Within r2SCAN meta-GGA, a Ga atom (bonded to 5 O at 1.80 to 2.22 Å) in Ga₂O₃ in the amorphous phase (defect-free, melt-quenched sample 3) (remark: such values missed their lab check; a learned potential made the glass) is found to have a ⁷¹Ga NMR quadrupolar coupling parameter C_Q of 23.8 MHz and a quadrupolar asymmetry parameter ηQ of 0.36.
Within r2SCAN ΔSCF on r2SCAN+rVV10 geometries, an N atom (in C6H15NSi; bonded to 2 C and Si, and to Ta of the surface) of reacted SiH3(NiPr2) (split into C6H16NSi (on N and Ta) and H (on Ta)) on distorted cubic TaN(100) without adsorbates (coverage 0.65 × 10¹⁴ cm⁻²) (remark: not checked against measurements; the thin slab distorts; the surface is metastable, as it has a lower form; the slab is probably too thin, so it may be 0.4 eV off; other products may be lower) is found to have a N 1s binding energy shift relative to N bonded to 2 C and Si in gas-phase SiH₃(NiPr₂), with the work function of the adsorbate-free surface added of -1.25 eV, an initial-state part of the N 1s shift (relative to N bonded to 2 C and Si in gaseous SiH3(NiPr2), after adding the adsorbate-free surface's work function) of 1.10 eV and a final-state (screening) part of the N 1s shift (relative to N bonded to 2 C and Si in gaseous SiH3(NiPr2), after adding the adsorbate-free surface's work function) of -2.35 eV.
Within PBE0-D3(BJ), gaseous InMe2(acac) (acac: acetylacetonato) is found to have a d(In-C), centre to ligand of 2.140 Å, a d(In-O), centre to ligand of 2.169 Å, an IAO charge on the central In of 1.12 e and a Bader charge of the central In atom of 1.48 e.
Within r2SCAN with semicore states, an O atom (bonded to 2 Ga and 1 Zn at 1.84 to 1.98 Å) in amorphous Ga-Zn oxide (Ga:Zn = 1:1) (defect-free, quenched sample 2) (remark: such values missed their lab check; a learned potential made the glass) is found to have a ¹⁷O QCC (C_Q) of 4.51 MHz.
Within rev-vdW-DF2, the reaction cyclo[CH2CHCHCHCHCH]* → C6H6* + H* on Si-terminated tetragonal WSi2(112) (remark: not checked against measurements) is found to have a ΔE_rxn (species adsorbed separately) of -0.22 eV.
Within HSE06 on r2SCAN geometries, a Ga atom (bonded to 4 O at 1.83 to 1.93 Å) in InGaZnO₄ in the amorphous phase (defect-free, melt-quenched sample 6) (remark: such values missed their lab check; a learned potential made the glass) is found to have a ⁷¹Ga NMR quadrupolar coupling parameter C_Q of 18.3 MHz.
the gas-phase dissociation AlMe(SH)⁺ → Al(SH) + CH3⁺ was studied in ωB97M-V//ωB97X-D3(BJ) (remark: not checked against measurements), where its E_diss at 0 K equals 4.77 eV.
Within r2SCAN+rVV10//rev-vdW-DF2, atomic C adsorbed on Rh(111) precovered with 13.9 O per nm² (1.01 nm² cell) (remark: the same calculation in rev-vdW-DF2 missed its lab check on clean surfaces; an adsorbed atom has sunk below the surface; the slab's lower magnetic state isn't used) is found to have a formation energy ΔEf with respect to gaseous CH₄ and H₂ of 1.96 eV and an adsorption energy relative to that on the clean surface (positive = destabilized) of 0.56 eV.
an adlayer of Al(CH3) on Ru(0001) (1.02 nm² cell) was studied in r2SCAN+rVV10//rev-vdW-DF2 (remark: not checked against measurements; lies above a mixture of thinner and denser layers in rev-vdW-DF2), where its mean energy of formation per adsorbate from Al(s), CH₄(g) and H₂(g) at 2.9 per nm² equals -1.23 eV and its mean energy of formation per adsorbate from Al(s), CH₄(g) and H₂(g) at 3.9 per nm² equals -1.31 eV.
Within ωB97M-V/SMD//B3LYP-D4, the aqueous reaction H3PO4 + Zn(OH)(OIn(OH)2(H2O))(H2O)2 → Zn(OH)(OP(O)(OH)2)(H2O)2 + In(OH)3(H2O) (solutes in molecular (undissociated) form, 1 M in pure water, implicit solvation only) (remark: checked against only a few measurements) is found to have a reaction free energy at 25 °C of -14.2 kJ mol⁻¹ and an electronic energy change of the reaction of -4.4 kJ mol⁻¹.
Within LAK + Boltzmann transport, Si-terminated C40 NbSi2(10-10) with a flat, clean surface (cut with its top layer 0.66 Å above the next (Si) layer, termination variant 1, primitive surface cell) (remark: the same calculation in r2SCAN missed its lab check on pure metals) is found to have a 1 − p, with p the Fuchs specularity parameter (0 for specular reflection) of 0.323, a current-direction-averaged slope of film resistivity versus inverse thickness per surface, thick-film limit of 10.37 μΩ cm nm, a (ρ − ρ_bulk)·d per surface of a thick film, current parallel to [12̄10] of 9.42 μΩ cm nm, a (ρ − ρ_bulk)·d per surface of a thick film, current parallel to [0001] of 11.32 μΩ cm nm, a pre-relaxation diffuseness 1 - p of electron scattering (0 if perfectly specular) of 0.309 and a (ρ_film − ρ0)·t/2 for a thick film with two identical, totally diffuse surfaces of 32.14 μΩ cm nm.
SiMe4 adsorbed on chlorinated monoclinic HfO2(-111), with 2.3 terminal Cl and 6.9 bridging Cl per nm² (molecularly adsorbed at 0.76 per nm²) was studied in r2SCAN+rVV10 (remark: not checked against measurements), where its adsorption energy E_ads (negative = exothermic) equals -0.36 eV.